Simulation summary

formula; case; functional; remark; result
bare β-Si3N4 (10-10) surface; Si atom (bonded to 3 C and Cl) of intact adsorbed SiMe3Cl, adsorbed at an areal density of 0.76/nm²; PBEsol ΔSCF on r²SCAN+rVV10 geometries; "not checked against measurements; at best metastable, as a reacted form is lower"; core-level Si 2p3/2 binding-energy shift (relative to Si bonded to 3 C and Cl in gaseous SiMe3Cl) 0.78 eV
bare monoclinic HfO2(-111); "Si atom (in Cl2Si; bonded to 2 Cl, and to 2 O of the surface) of the adsorbed product of the step SiCl3* → SiCl2* + Cl* (earlier: Si2Cl6 dissociates at its bond to SiCl3; SiCl3 = trichlorosilyl), coverage 0.76 per nm²"; HSE06 ΔSCF on r²SCAN+rVV10 geometries; "not checked against measurements; the product may have lower forms"; core-level Si 2p3/2 binding-energy shift (relative to Si bonded to 3 Cl and Si in gaseous Si2Cl6) -0.91 eV
bare Cu2O(111); "Si atom (in Cl2HSi; bonded to H and 2 Cl, and to O of the surface) of reacted SiHCl3 (split into Cl2HSi (on Cu and O) and Cl (on Cu)), coverage 0.81 per nm²"; HSE06 ΔSCF on r²SCAN+rVV10 geometries; "not checked against measurements; another termination may be more stable; the surface is metastable, as it has a lower form; includes a rearrangement of the slab; other products may be lower; less sure, as electrons probably drifted into a level that the hole pulls down"; core-level Si 2p3/2 binding-energy shift (relative to Si bonded to H and 3 Cl in gaseous SiHCl3) -1.33 eV
clean TiN(100); Si atom (bonded to 2 H, and to N of the surface) of intact adsorbed SiH2, adsorbed at an areal density of 0.86/nm²; PBEsol ΔSCF on r²SCAN+rVV10 geometries; not checked against measurements; core-level Si 2p3/2 binding-energy shift (relative to Si bonded to 2 H in gaseous SiH2, after adding the adsorbate-free surface's work function) -4.98 eV